- ScGaO3 (C2/m, No. 12): HSEsol heat of formation -2.9 eV atom⁻¹
- RbCuPdS5 (P21/m): HSE06 hybrid DFT calculated minimum direct band gap 2.05 eV
- Sc2CSb (P63/mmc), (10-10) surface: r2SCAN meta-GGA γ_surf 1.1 J/m2
- PrIr2Zn9(110) surface (I41/amd, No. 141): the study of adsorption in HSE06+D4 (starting from r2SCAN's structures) adsorption energy E_ads of OH calculated using HSE06 with the D4 dispersion correction -1.11 eV, chlorine adsorption energy E_ads at the HSE06-D4 level -1.98 eV, E_ads(Cl) − E_ads(OH) (HSE06+D4) -0.87 eV
- Hf2CoPd (C2/m, No. 12): r2SCAN meta-GGA calculated E_gap 0.0 eV
- Nb36CuGa17C18 (P-6m2, No. 187): r2SCAN meta-GGA magnetic moment per atom 0.0 μ_B/atom
- AgPtSbS2(150) surface (Cmc21, No. 36): r2SCAN meta-GGA γ_surf 0.6 J/m2
- Mg3Mn5O4(BO3)4 (P1, No. 1): r2SCAN+U heat of formation -2.5 eV atom⁻¹
- La2I3Cl3 (P-6): r2SCAN with spin-orbit coupling valence-band-edge spin splitting calculated with r²SCAN 0.000 meV, linear-in-k spin-splitting parameter of the valence band edge from r²SCAN 0.03 eV Å, r2SCAN Rashba fraction of the VBM spin texture 0.00 %, CBM spin splitting (r2SCAN) 0.000 meV, r²SCAN linear spin-splitting constant α_CBM 0.00 eV Å
- thenardite-type Cd2SiO4(111) surface: r2SCAN meta-GGA VBM depth below vacuum 5.4 eV
- TiNb2(041) surface (Cmcm, No. 63): DFT (PBEsol) work function φ 3.6 eV
- HfGeO4 (I41/a, No. 88): an optimally tuned hybrid with spin-orbit coupling calculated E_gap 7.0 eV
- orthorhombic SiAs2 (Pbam, No. 55): r2SCAN+D4 G 17 GPa, modulus of elasticity 41 GPa
- CoPt3 (Pm-3m), (111) surface: RPBE DFT (RPBE) adsorption energy for C* 2.127 eV, E_ads of CH3 (RPBE) 0.74 eV, relative adsorption energy Ead(C) − Ead(CH3) at the RPBE level 1.38 eV
- Sr4Ca3Co4Ge(PO4)8 (P1, No. 1): r2SCAN+U maximum local moment m_max 2.60 Bohr magnetons, saturation magnetization 0.00 T, energy change from FM to the most stable non-FM ordering -2 meV per magnetic atom
- SrCu2GeSe4 (Ama2, No. 40): r2SCAN meta-GGA volume 24 Å3/atom